We ran r2SCAN meta-GGA on Y7Zr8NbN16 [P-1, #2] and found that its formation energy per atom is -1.91 eV atom⁻¹. When a neutral Bi vacancy in Bi8Se3 [R-3m] (Bi-rich) is calculated with r2SCAN+rVV10, the defect formation enthalpy ΔHf is 0.46 eV. When MgCdGa [Pnma, #62] is calculated with r2SCAN+rVV10, the theoretical density is 5.72 g/cm³, the cohesive energy Ec is 2.12 eV atom⁻¹ and the DOS at the Fermi level is 0.247 per eV per atom. We ran r2SCAN meta-GGA on the (102) surface of Mn2FeCoP2 [Pmc21] and found that its r2SCAN-calculated hydrogen adsorption energy ΔE_H is -0.78 eV, its r2SCAN-calculated oxygen adsorption energy ΔE_O is -0.46 eV and its difference in adsorption energies (H minus O) at the r²SCAN level is -0.32 eV. We ran RPBE on SmMgPd [P-62m] (remark: −2.61 eV on another face) and found that its ΔE_O (RPBE) is -2.85 eV. When Mg3Ag2Hg [P-3m1, #164] is calculated with r2SCAN+rVV10, the bulk modulus B0 is 69 GPa. We ran r2SCAN meta-GGA on Ag3Mn(IO3)6 [P-1, #2] and found that its formation energy per atom is -0.46 eV atom⁻¹. When Bi3InO6 [R-3, #148] is calculated with HSE06 hybrid DFT, the calculated lowest direct bandgap is 3.42 eV and the calculated E_gap with SO coupling is 3.13 eV. We ran r2SCAN+rVV10 on HgZn4S5 [R3m] and found that its mean atomic volume is 20.5 A^3/atom. When elpasolite Cs2NaMoCl6 is calculated with r2SCAN+U+rVV10, the modulus of elasticity in shear is 16 GPa and the Young's modulus is 40 GPa. When the (11-23) face of Ti3N2 [R-3c, #167] is calculated with the study of a molecule's splitting in DFT (r2SCAN, on a path from the gas that only a learned potential relaxed) (remark: on (11−23)), the energy barrier for dissociating gaseous H2 on the surface (r²SCAN) is 0 eV. We ran r2SCAN meta-GGA on Rb2CuTaS4 [Fddd, #70] and found that its modulus of elasticity in shear is 10 GPa and its Young's modulus is 26 GPa. We ran r2SCAN meta-GGA on Pt2Se3 [C2/m, #12] and found that its mean atomic volume is 22.3 A^3/atom. We ran r2SCAN+rVV10 on 2H-MoTe2 [P63/mmc] and found that its E_exfol is 23.2 meV/Å² and its exfoliation energy per unit area without the van der Waals term is 4.55 meV/Å². We ran r2SCAN+D4 on the (001) face of Bi3SbSe6 [P2_1/m, #11] and found that its surface energy γ is 0.26 J/m². When MgZnSn [F-43m] is calculated with r2SCAN meta-GGA, the formation energy per atom is -0.12 eV atom⁻¹. We ran HSE06 hybrid DFT on Ba3In2O5F2 [I4/mmm, #139] and found that its calculated energy band gap is 3.30 eV. When Zn2InPN4 [Pmn2_1, #31] is calculated with r2SCAN+rVV10, the bulk modulus B0 is 185 GPa. We ran r2SCAN meta-GGA on K16Na16(TeSO2)(TeO3)15 [P1, #1] and found that its magnetic moment is 0.00 μB per atom. When the (101) face of CaSmGa [Pnma, #62] is calculated with r2SCAN meta-GGA, the surface energy γ is 0.91 J/m². We ran G0W0@r2SCAN on Ag2BeSiS4 [I-4, #82] and found that its bandgap calculated with G0W0 is 3.61 eV. When MgPd8Sb2 [Immm] is calculated with r2SCAN meta-GGA, the bulk modulus B0 is 143 GPa. When KMn2N2 [I4/mmm, #139] is calculated with r2SCAN meta-GGA, the modulus of elasticity in shear is 23 GPa and the Young's modulus is 60 GPa. We ran r2SCAN meta-GGA on the (100) face of Ba4O3 [Pm-3m, #221] (remark: on the BaO side of (100), with the saddle 0.31 eV below the gas) and found that its energy barrier for dissociating gaseous NH3 on the surface (r²SCAN) is 0.00 eV.